formula; symmetry; method; result
tetragonal intermetallic BaLa4Mg5; P4/mmm, No. 123; r2SCAN; "Ba 5p orbital occupancy per atom 6.0; normalized first moment of the occupied Ba 5p projected density of states about E_F -14.19 eV; La 5d orbital occupancy per atom 2.8; normalized first moment of the occupied La 5d projected density of states about E_F -1.07 eV; La 4f orbital occupancy per atom 0.1; normalized first moment of the occupied La 4f projected density of states about E_F -0.58 eV"
monoclinic C12H6F6N2O; C2/c, No. 15; r2SCAN+rVV10; "N 2p orbital occupancy per atom 3.6; occupied N 2p band centre relative to the VBM -3.48 eV; F 2p orbital occupancy per atom 5.2; occupied F 2p band centre relative to the VBM -5.81 eV"